hybrid DFT (HSE06) gives Bi2O6Sr in P-31m, trigonal a calculated VBM–CBM gap of 2.8 eV. In the lab, Bi2O6Sr (P-31m) shows an optical gap of 2.0 eV (diffuse reflectance).
PET-OMat-S (machine-learned potential) gives CdMgSe2 in I-42d, tetragonal a volume of 28 Å3/atom.
PET-OMat-S (machine-learned potential) gives Mo2NbSe8W in Pmm2, orthorhombic (remark: doubtful: it includes the strain energy of another functional's geometry) a formation energy referenced to the Pmm2 phases of NbW3Se8 and NbMo3Se8 of 2.374 meV atom⁻¹.
DFT (PBEsol) gives the C11b PdTi2 (100) surface (4.6 Å film) a mean NN distance of 2.674 Å, a separation of the film's two opposite outermost atomic planes of 3.240 Å and a minimum distance between any two atoms of 2.644 Å.
rev-vdW-DF2 gives the C2GaTa (11-20) surface in R3m, rhombohedral (8.6 Å film) (remark: doubtful: it includes the strain energy of another functional's geometry) a surface energy σ of 2.1 J/m^2.
DFT (PBEsol) predicts that the NbW4 (110) surface in I4/mmm, tetragonal (6.7 Å film) has a work function of 4.8 eV.
DFT-LDA predicts that the AsLaMn (100) surface in P4/nmm, tetragonal (10.0 Å film) has a magnetic moment per atom of 0.5 μB per atom.
WC predicts that Ru2TaNbO8 in Immm has a calculated VBM–CBM gap of 0.0 eV.
DFT (PBEsol) gives Na4SSb4Se7 in R3m, rhombohedral an average electron effective mass of 0.17 m₀.
DFT (PBEsol) predicts that LiI (lithium iodide) in Fm-3m, cubic has an εs of 14. When it is measured, the static permittivity is 16.85.
LDA (VWN) predicts that a (001) film of TiSi (about 10 Å thick, with Cu for the outermost Si) has a density of states within about 0.2 eV of the Fermi energy of 0.951 states/eV per atom, a near-EF spin polarization of 7.46 % and a largest atomic spin magnetic moment of 0.160 Bohr magnetons.
DFT (PBE) predicts that Bi8PdPt3 in R-3, rhombohedral has a density of states within about 0.4 eV of the Fermi energy of 0.426 states/eV per atom.
optB86b-vdW gives the Mo2Nb2W (0001) surface in R-3m, rhombohedral (4.6 Å film) a work function of 3.8 eV.
MACE-MPA-0 (machine-learned potential) gives the AlMn2Zn (110) surface in P4/mmm, tetragonal (7.7 Å film) a surface energy σ of 1.7 J/m^2.
DFT (r2SCAN) predicts that the W_Ta defect (site 2 of 2) in N2NbTa in Cm, monoclinic (1 in 8) has a calculated maximum gap around the Fermi energy of 0.627 eV and a calculated highest occupied to lowest unoccupied eigenvalue gap of 0.000 eV.
HSE06@PBE gives a sheet of In2TeSe a calculated VBM–CBM gap of 2.0 eV.